We ran hybrid DFT (HSE06) on an added Si atom (bonded to 2 O at 1.60 to 1.77 Å and 2 C at 1.71 to 1.89 Å; 0.3 Å into the 4H-SiC from the interface) at Si on C's site (charge +2; 0.3 Å into the 4H-SiC from the interface) in a stack of SiO2 on 4H-SiC(11-20) (remark: one small model of the interface; includes a wider rearrangement of the stack; atoms move off their sites) and found that its Si IAO charge (ground state) is 1.37 e. When an added Si atom (bonded to 3 N at 1.77 to 1.81 Å; 0.8 Å into the GaN from the interface at the Ga face (0001) of GaN) at a Ga dangling bond (backed by three N) with Si in place of the Ga (charge +1; spin moment 1 μB; 0.8 Å into the GaN from the interface at the Ga face (0001) of GaN) in a stack of SiO2 on the polar faces of GaN is calculated with hybrid DFT (HSE06) (remark: one small model of the interface), the Si IAO charge (ground state) is 1.11 e. When a Si atom (bonded to 1 H at 1.49 Å and 3 O at 1.62 to 1.64 Å; bonded to the added H; 1.5 Å into the amorphous HfO2 from the SiO2/HfO2 interface nearest the channel's upper face) at an O vacancy with added H (charge +1; at the SiO2/HfO2 interface nearest the channel's upper face) in a stack of La-doped HfO2/SiO2 gate stack on Si(001) is calculated with hybrid DFT (HSE06) (remark: one small model of the interface; includes a wider rearrangement of the stack; atoms move off their sites), the Si IAO charge (ground state) is 1.44 e. We ran hybrid DFT (HSE06) on a Si atom (bonded to 3 O at 1.62 to 1.64 Å and 1 Si at 2.46 Å; 1.4 Å from the defect's centre; 3.1 Å into the amorphous SiO2 from the interface) at an O vacancy (charge 0; 1.8 Å into the amorphous SiO2 from the interface) in a stack of SiO2 on Si0.75Ge0.25(001) pseudomorphic to Si (remark: one small model of the interface; the alloy is an ordered stand-in) and found that its Si IAO charge (ground state) is 1.45 e.